Compound  Case  Theory  Remark  Result
initially clean buckled-dimer Si(100)-p(2×2) with 13.5 F atoms added per nm²  one impact of a neutral 15 eV Ar atom, incident along the normal, aimed at a point 0.1 Å from the middle of the widest gap between the top atoms, on a line that passes 1.44 Å from F 0.5 Å below the top and 0.89 Å from Si 3.5 Å below the top, slab at 0 K  r2SCAN molecular dynamics  not checked against measurements; one trajectory, not a mean  number of the slab's bonds left broken 0.00
F-bearing amorphous SiO2, rearranged  one impact of a neutral 25 eV Ar atom, incident along the normal, aimed at a point 0.1 Å from the highest atom, which is F, on a line that passes 0.10 Å from F 0.8 Å above the top and 1.02 Å from Si 0.4 Å below the top, slab at 0 K  r2SCAN molecular dynamics  not checked against measurements; a longer run might end differently; the slab is thin for this impact; one trajectory, not a mean; a learned potential made the glass  number of the slab's bonds left broken (between the atoms that remain, after relaxing) 1; number of new bonds in the slab (between the atoms that remain, after relaxing) 2